[r²SCAN with HSE06 band edges] Mg8B5N10I in Imma, B on N's site, site 16j at 0.14 0.12 0.1, in the growth that favours it most (remark: further charges may be stable): formation energy ΔEf with the Fermi level at the center of the bandgap = 3.78 eV
[HSE06 hybrid DFT] monoclinic NiPd3Te8 in C2/m: theoretical monolayer band gap = 0.24 eV
[HSE06 hybrid DFT] 4H-SiC, defect pair of Si-site Mg and a native C interstitial (remark: Mg_Si–C_i(+2) can rearrange into a lower defect; Mg_Si–C_i can rearrange into a lower defect; shallow levels aren't counted): highest thermodynamically stable charge state = 2 e
[r²SCAN+rVV10 with HSE06 band edges] monoclinic Rb2GeS3 in C2/m, S-site N, Wyckoff position 4g (0, 0.26, 0): (2+/1+) charge transition level above the VBM = 0.11 eV, (2+/1+) charge transition level below the CBM = 3.28 eV, (1+/0) charge transition level above the VBM = 0.23 eV, donor ionization energy (1+/0) = 3.17 eV, acceptor ionization energy (0/1-) = 1.68 eV, (0/1-) charge transition level below the CBM = 1.71 eV
[HSE06 hybrid DFT] monoclinic SrAl2O4 in P21, (001) slab, outermost layer Sr, subsurface O, from the bulk band edges: ionisation energy = 6.1 eV
[CCSD(T) embedded in RPA+] ZnS, O migration by the interstitial mechanism, zinc-blende, charge 0 (remark: this method missed its lab check): 3D migration barrier = 1.64 eV
[r²SCAN+rVV10 with HSE06 band edges] orthorhombic Cs2Te2 in Pbam, Te-site Sb: ZPL (e⁻ capture at q = 0) = 0.93 eV, relaxation energy E_rel (electron capture, initial charge 0) = 0.32 eV, mean phonon energy ħω for electron capture at q = 0 = 13 meV, lower bound on the Huang–Rhys factor S for electron capture in charge state 0 = 24.6, classical barrier for nonradiative electron capture in the 0 charge state = 0.30 eV, free-to-bound emission peak (radiative electron capture, initial q = 0) = 0.62 eV
[HSE06 hybrid DFT] tetragonal HgP2 in P43212, P-site N, 8b position, fractional coordinates 0.02, 0.02, 0.63 (remark: further charges may be stable): (0/2-) charge transition level above the VBM = 1.75 eV, (0/2-) charge transition level below the CBM = 0.07 eV
[HSE06 hybrid DFT] alpha-quartz SiO2 in P3221, As on Si's site next to N on O's site: total spin moment for q = +1 = 1 Bohr magnetons, total spin moment for q = 0 = 0 Bohr magnetons
[HSE06 hybrid DFT] tetragonal Hf3SiO8 in I-42m, O-site N, Wyck. 8i, x/a = 0.2, y/b = 0.2, z/c = 0.42: (3+/2+) charge transition level above the VBM = 1.33 eV, (3+/2+) charge transition level below the CBM = 4.99 eV, acceptor ionization energy (0/1-) = 1.91 eV, (0/1-) charge transition level below the CBM = 4.41 eV
[r2SCAN meta-GGA] Fe5B3 in I4/mcm, (110) surface, ending in half a plane of B over 2 Fe: electron work function = 4.4 eV
[r²SCAN with HSE06 band edges] orthorhombic BeSiN2 in Pna21, antisite Si on the Be sublattice, under the most favorable growth conditions for the defect (remark: further charges may be stable): formation energy in the +2 charge state with the Fermi level at the valence band maximum = -5.12 eV, formation energy in the +1 charge state with the Fermi level at the valence band maximum = -0.28 eV, formation energy in the 0 charge state with the Fermi level at the valence band maximum = 4.40 eV
[r²SCAN+rVV10 with HSE06 band edges] tetragonal AgMg2AlSe4 in I-42m, Al vacancy defect (remark: further charges may be stable): unpaired-spin count for q = +2 = 1, unpaired-spin count for q = +1 = 0.00, unpaired-spin count for q = 0 = 1, unpaired-spin count for q = -1 = 2, unpaired-spin count for q = -2 = 1, unpaired-spin count for q = -3 = 0.00
[r²SCAN with HSE06 band edges] orthorhombic SbO(AsO4) in P212121, As-site Si (remark: further charges may be stable): PL band width W(300 K) for electron capture by the 0 state = 0.76 eV
[r²SCAN+rVV10 with HSE06 band edges] cubic ordered In0.875Ga0.125P in F-43m, antisite P on the In sublattice, site at 0 0 0, multiplicity 4, Wyckoff letter a (remark: further charges may be stable): zero-phonon line (ZPL) for hole capture at q = +1 = 0.92 eV, lattice reorganization energy λ (h⁺ capture, initial q = +1) = 0.22 eV, mean phonon energy ħω for hole capture at q = +1 = 33 meV, Huang–Rhys factor S (lower bound, hole capture, q = +1) = 6.6, classical NMP hole-capture barrier (initial charge state +1) = 0.56 eV, free-to-bound emission peak (radiative hole capture, initial q = +1) = 0.70 eV
[r2SCAN meta-GGA] cubic Tm6Cu16Al7 in Fm-3m, dilute Mn solute (remark: it replaces Cu; with a chemical potential of -0.22 eV for the replaced atom): enthalpy of solution from the pure element = 0.15 eV
[r²SCAN with HSE06 band edges] rhombohedral NaBS2 in R-3c, S-site Cl, Wyck. 18e, frac. coords [0.24, 0, 0.25] (remark: further charges may be stable): zero-phonon line (ZPL) for hole capture at q = 0 = 2.29 eV, lattice reorganization energy λ (h⁺ capture, initial q = 0) = 0.83 eV, mean phonon energy ħω for hole capture at q = 0 = 57 meV, Huang–Rhys factor S (lower bound, hole capture, q = 0) = 14.5, classical NMP hole-capture barrier (initial charge state 0) = 0.63 eV, free-to-bound emission peak (radiative hole capture, initial q = 0) = 1.45 eV
[PBE0] beta-Si3N4 in P63/m, C on N's site next to Ge on Si's site: (1+/0) charge transition level above the VBM = 1.58 eV, acceptor ionization energy (0/1-) = 2.44 eV
[r²SCAN+rVV10] triclinic CuP15 in P-1, (1-10) slab, outermost layer 2 P, subsurface P: specific surface energy = 0.2 J/m^2
[r2SCAN meta-GGA] LuBiO3 in Pnma, (001) surface, ending in 2 O over O: specific surface energy = 0.9 J/m^2
[r²SCAN+U+rVV10] orthorhombic NaW2O2Br6 in Imm2: layer thickness d (between outermost atomic centres) = 3.59 Å, single-layer strain on separation from the parent crystal = 0.0 %, bulk interlayer spacing = 6.37 Å, minimum interatomic separation between neighbouring layers = 3.83 Å
[r²SCAN+rVV10 with HSE06 band edges] Sb2Se3 in C2/m, interstitial H, in the growth that favours it most: formation energy ΔEf with the Fermi level at the center of the bandgap = 1.27 eV
[r2SCAN meta-GGA] tetragonal Cu2HgO4 in I41/amd, (001) slab, outermost layer half a plane of Hg, subsurface 2 O, from the bulk band edges: ionisation energy = 5.8 eV
[r²SCAN+rVV10] rhombohedral ZrCl in R-3m: layer thickness d (between outermost atomic centres) = 5.85 Å, single-layer strain on separation from the parent crystal = 0.0 %, bulk interlayer spacing = 8.88 Å, minimum interatomic separation between neighbouring layers = 3.63 Å